otherwise H-covered Si(001)-2×1, band of the Ge-Si stretch of SiH3 bonded to Ge (2 modes per cell) at the reacting site after the step Si2H6(g) → SiH3* + SiH3* (at the two atoms of one dimer (bare Ge and bare Ge)), 2.4 nm² cell | PBEsol (remark: not checked against measurements; the product may have lower forms) | infrared intensity (per cell, field normal to the surface) 0.0 km/mol
Si$_{27}$C$_{18}$O$_{45}$H$_{54}$ model of organosilicate glass (SiCOH) with a methyl-to-silicon ratio of 2:3, reaction Si-O + H2O → Si-OH + H-O of one molecule with one Si-O bond, single typical site: bond length 1.61 Å, Si under attack with 4 O neighbors, departing O with 2 Si neighbors and a bond angle of 145° | r²SCAN+rVV10 (remark: barely checked against measurements; the glass is a bond-switching model; probably about 0.2 eV too low, to judge by coupled cluster on molecules) | transition-state energy (relative to the free gas and the empty glass) 1.32 eV | activation barrier (from the molecule's lowest state beside the bond) 1.79 eV